one additional O atom incorporated in an amorphous Ir<sub>45</sub>Ta<sub>55</sub> matrix, mean over cells, most stable site half filled in equilibrium with ideal triplet O2 gas by PBEsol on rescaled r2SCAN geometries (remark: not checked against measurements; the glass itself settled at a site, which makes this unsure; a most stable site has a host atom moved to another place, and a lower one may have been missed; a site's energy may be too low, if the glass itself settled; a learned potential made the glass) -> log₁₀(p/bar) of the gas at 25 °C -111.6, log₁₀(p/bar) of the gas at 100 °C -87.2, log₁₀(p/bar) of the gas at 400 °C -44.2
an extra O atom in amorphous Ti35Si22N43, mean over cells, most stable site half filled in equilibrium with ideal triplet O2 gas by r²SCAN (remark: not checked against measurements; a most stable site has a host atom moved to another place, and a lower one may have been missed; a site's energy may be too low, if the glass itself settled; a cell of the glass isn't fully settled; a learned potential made the glass) -> log₁₀(p/bar) of the gas at 25 °C -143.2, log₁₀(p/bar) of the gas at 100 °C -112.5, log₁₀(p/bar) of the gas at 400 °C -58.2